Calculated properties

We ran r2SCAN molecular dynamics on one impact of a neutral 25 eV Ar atom on p(2×2)-reconstructed clean Si(100) with buckled dimers (incident along the normal, on a line that passes 1.31 Å from Si 0.7 Å below the top and 0.90 Å from Si 1.4 Å below the top, slab at 0 K, depths below the host's highest atom, negative above it) (remark: one trajectory, not a mean) and found that its gain in potential energy (at 37.3 fs) is 9.36 eV, its gain in potential energy (at 63.4 fs) is 12.55 eV, its gain in potential energy (at 135 fs) is 18.04 eV, its gain in potential energy (at 219 fs) is 13.92 eV, its gain in potential energy (at 303 fs) is 11.46 eV and its gain in potential energy (at 351 fs) is 12.38 eV.